DFT results

Q: What does PBEsol give for the (010) surface of barium manganese fluoride (Cmc21) (15.1 Å film) (remark: not the ground state)?
A: The E_vac − E_CBM is 2.02 eV.

Task: estimate the r2SCAN result for the (100) surface of MgHg4STe4 (I-4m2) (9.1 Å film).
Answer: E_vac − E_CBM 4.49 eV

Task: estimate the LDA result for the (11-20) surface of TlCdInBr6 (P312) (7.0 Å film).
Answer: E_vac − E_CBM 4.41 eV

Q: What does r2SCAN give for the (111) surface of Rb2PoBr6 (Fm-3m) (12.5 Å film)?
A: The E_vac − E_CBM is 3.79 eV.

Q: What does LDA give for the (100) surface of CdSnZn2Te4 (I-4) (16.3 Å film)?
A: The E_vac − E_CBM is 4.36 eV.

Q: What does r2SCAN give for the (11-20) surface of SrCuAs (P63/mmc) (6.3 Å film)?
A: The E_vac − E_CBM is 3.36 eV.

Q: What does OFR2 give for the (010) surface of Cu2HgSiSeTe3 (Cm) (12.8 Å film) (remark: doubtful: the cells may differ in a second way, such as a distortion that only some of them made, so their differences needn't come from the stated change)?
A: The E_vac − E_CBM is 4.69 eV.

Q: What does WC give for the (010) surface of BaSI (C2/m) (12.7 Å film)?
A: The E_vac − E_CBM is 2.72 eV.

Q: What does BLYP give for the (11-20) surface of Ge5SSe3Te (R3m) (4.0 Å film)?
A: The E_vac − E_CBM is 3.57 eV.

Q: What does PBEsol give for the (001) surface of lead dioxide (Pnma) (11.3 Å film)?
A: The E_vac − E_CBM is 7.44 eV.

Q: What does HISS give for the (110) surface of MgHfPt2Sb2 (I-42d) (4.5 Å film)?
A: The E_vac − E_CBM is 3.73 eV.

Q: What does r2SCAN give for an isolated sheet of WSTe (remark: doubtful)?
A: The E_vac − E_CBM is 4.60 eV.

Task: estimate the HSE06 result for the (101) surface of PoGa2Se4 (I4/m) (9.7 Å film).
Answer: E_vac − E_CBM 4.04 eV

Task: estimate the r2SCAN result for the (110) surface of ScNbO4 (C2/c) (9.0 Å film).
Answer: E_vac − E_CBM 2.74 eV

Q: What does HSE12 give for the (001) surface of potassium hexafluoroarsenate (C2/m) (16.8 Å film)?
A: The E_vac − E_CBM is 2.75 eV.

Task: estimate the LDA result for the (110) surface of Ca3SnSe4 (P4/mmm) (5.9 Å film).
Answer: E_vac − E_CBM 2.66 eV